First-principles data

AlNi2Ho2 (#71) by r²SCAN (remark: 4f moments left out) -> net moment 0.00 μB per atom
ordered ScSe0.2S0.8 (#166), (10-17) surface plane by r²SCAN -> surface energy 0.78 J/m²
Zn2CaO3 (#36) by r²SCAN -> shear modulus 29 GPa, Young's modulus 81 GPa
Lu3AlO6 (R-3) by r²SCAN -> electronic permittivity by r2SCAN 3.72
In3ScS6 (#146) by AMSET without the carriers' screening of phonons (r2SCAN's bands fitted to HSE06's, with spin-orbit coupling) -> mobility of holes at 900 K by AMSET 2 cm²/(V s), peak power factor with holes at 900 K by AMSET 8.2 μW/(cm K²), Seebeck coefficient with 10¹⁹ holes per cm³ at 900 K by AMSET 579 μV/K, peak figure of merit with holes at 900 K for an assumed lattice 0.59, mobility of holes at 900 K by AMSET along the second-best axis 2 cm²/(V s), rate at which polar phonons scatter holes in the pure crystal at 900 K 479.1 per ps
ZrAg2F7 (#15), (11-1) surface plane by r2SCAN+rVV10 -> surface energy 0.60 J/m²
Al5Ag3Ba (#63) by GGA-PBEsol -> energy of formation -0.20 eV per atom
InLuO3 (#73) by PBE0 -> calculated band gap 4.31 eV
AlNbTiC (#164), (10-11) surface plane by r²SCAN -> surface energy 2.33 J/m²
Mo2Nb2Ta (#63) by r2SCAN, with independent particles -> film's extinction coefficient k at 193 nm 3.06, film's refractive index n at 193 nm 0.99, thickness for an optical density of 3 at 193 nm 36 nm
PuBi2 (Cmcm), (001) surface by r2SCAN+rVV10 -> work function 3.70 eV
ζ-Ta4C3, (10-17) surface plane by r²SCAN -> surface energy 2.16 J/m²